DFT results

## Pt3In2S2 (R-3m, #166)
PET-OMAD-S (machine-learned potential) results
remark: doubtful: the cell is unstable against strain in DFT
shear modulus (Hill average): 18.00 GPa
Young's modulus (Hill average): 50.38 GPa
elastic constant C11: 100.8 GPa
elastic constant C12: 88.13 GPa
elastic constant C13: 56.20 GPa
elastic constant C33: 152.8 GPa

## FePt2Zn (P4/mmm, #123)
PBEsol+SOC results
density of states within about 0.2 eV of the Fermi level: 0.494 states/eV per atom
largest spin moment on one atom: 2.987 μB
largest orbital moment on one atom, in size: 0.069 μB

## Ra2YMoO6 (Fm-3m, #225)
GAM results
energy of formation: -2.33 eV per atom

## YScS3 (C2/m, #12)
DD-r2SCANH results
calculated band gap: 3.03 eV

## ReFeCo (P3m1, #156)
PET-OMat-S (machine-learned potential) results
bulk modulus: 180 GPa

## CaCd2Zn2Te5 (Imm2, #44)
GGA-PBEsol results
mean electron mass: 0.11 electron masses

## Ca2PtAuP2 (P-6m2, #187)
HSE results
calculated band gap: 0.00 eV

## PtSi4C4Sn (P3m1, #156), (11-20) biaxial strain, ε = +1%
BLYP results
density of states within about 0.2 eV of the Fermi level: 0.145 states/eV per atom
energy relative to the unstrained cell: 2.818 meV/atom
mean in-plane stress, positive in tension: 3.354 GPa

## Zr2VMo (Fm-3m)
AM05+SOC results
remark: not the ground state
density of states within about 0.2 eV of the Fermi level: 1.302 states/eV per atom
largest spin moment on one atom: 1.959 μB
largest orbital moment on one atom, in size: 0.055 μB

## ordered Hf0.5Zr0.5Ni2B2 (Cmmm, #65), strained +1.2% in shear between [001] and [010]
DFT-LDA results
calculated band gap: 0.00 eV

## V4N2AsSb (P-6m2, #187)
GGA-PBEsol results
energy of formation: -0.77 eV per atom

## Rh2AuGe (P4/mmm, #123), constrained to the Rh2CuGe lattice
PET-OMat-S (machine-learned potential) results
remark: without LO-TO splitting
top optical phonon: 292 cm⁻¹

## selenium monosulfide (P1, #1)
HSE06+D3 results
lattice constant a: 4.603 Å
lattice constant b: 4.643 Å
lattice constant c: 9.235 Å
density: 3.183 g/cm³
mean distance to the nearest neighbour: 2.145 Å
shortest distance from S to its first shell of neighbours: 2.031 Å
expt.: SeS (phase not stated): density 3.056 g/cm³ (273 K)

## SrSnSe2 (R-3m, #166)
DFT-LDA results
mean electron mass: 0.20 electron masses

## ZrAuIn (P6_3mc, #186)
GGA-PBEsol results
bulk modulus: 113 GPa

## RbAgAlF6 (C2, #5), constrained to the RbAgGaF6 lattice
r²SCAN results
remark: without LO-TO splitting
top optical phonon: 611 cm⁻¹